Simulation summary

According to r2SCAN and r2SCAN+rVV10, orthorhombic HgCd2Te2Se (Cmc21) has a maximum polar LO phonon wavenumber of 195 1/cm.

At the r2SCAN meta-GGA level, Sr2ZnN2 (I4/mmm) shows a maximum polar LO phonon wavenumber of 770 1/cm.

According to r2SCAN and r2SCAN+rVV10, cubic ordered CdTe0.25Se0.75 (P-43m) has a maximum polar LO phonon wavenumber of 198 1/cm.

At the r2SCAN and PBEsol+U level, ZnAlCrS4 (Imma) shows a maximum polar LO phonon wavenumber of 435 1/cm.

At the r2SCAN+U+rVV10 and HSE06 level, orthorhombic CoMoTeO6 (P21212) shows a maximum polar LO phonon wavenumber of 981 1/cm.

At the r2SCAN meta-GGA level, monoclinic Sb3O4Cl (P2/c) shows a maximum polar LO phonon wavenumber of 770 1/cm.

At the r2SCAN meta-GGA level, δ′-SrSiO3 shows a maximum polar LO phonon wavenumber of 1096 1/cm.

At the r2SCAN+U and HSE06 level, monoclinic CoMnSc2O6 (P21/c) shows a maximum polar LO phonon wavenumber of 757 1/cm.

According to r2SCAN and r2SCAN+rVV10, antifluorite Na2Te has a maximum polar LO phonon wavenumber of 190 1/cm.

According to r2SCAN and PBEsol+U, monoclinic InVSe3 (P21/m) has a maximum polar LO phonon wavenumber of 300 1/cm.

According to r2SCAN meta-GGA, monoclinic Zn3(BO3)2 has a maximum polar LO phonon wavenumber of 1406 1/cm.

At the r2SCAN meta-GGA level, Cu3VTeS3 (R3m) shows a maximum polar LO phonon wavenumber of 451 1/cm.

At the r2SCAN and HSE06 level, NaCuPO4 (P212121) shows a maximum polar LO phonon wavenumber of 1146 1/cm.

According to r2SCAN+U and HSE06, orthorhombic MnCr2TeO8 (Cmmm) has a maximum polar LO phonon wavenumber of 834 1/cm.

At the r2SCAN meta-GGA level, rhombohedral Li6TeO6 (R-3) shows a maximum polar LO phonon wavenumber of 768 1/cm.

At the r2SCAN+U and HSE06 level, trigonal AgCoInF6 (P-31c) shows a maximum polar LO phonon wavenumber of 499 1/cm.

At the r2SCAN meta-GGA level, rhombohedral Mg2GaVO6 (R3) shows a maximum polar LO phonon wavenumber of 825 1/cm.

At the r2SCAN meta-GGA level, NaN3 (C2/m) shows a maximum polar LO phonon wavenumber of 2272 1/cm.

According to r2SCAN meta-GGA, rhombohedral RbBe2(BO3)F2 (R-3c) has a maximum polar LO phonon wavenumber of 1398 1/cm.

At the r2SCAN and r2SCAN+rVV10 level, rhombohedral Na3SmBr6 (R-3) shows a maximum polar LO phonon wavenumber of 214 1/cm.

At the r2SCAN meta-GGA level, monoclinic RbHTeOF4 (C2/c) shows a maximum polar LO phonon wavenumber of 3433 1/cm.

According to r2SCAN and r2SCAN+rVV10, triclinic AsS2 (P-1) has a maximum polar LO phonon wavenumber of 398 1/cm.

According to r2SCAN and r2SCAN+rVV10, HgCdAsBr (Pmma) has a maximum polar LO phonon wavenumber of 253 1/cm.

According to r2SCAN+U and HSE06, monoclinic SrMn(SeO3)2 (P21/c) has a maximum polar LO phonon wavenumber of 831 1/cm.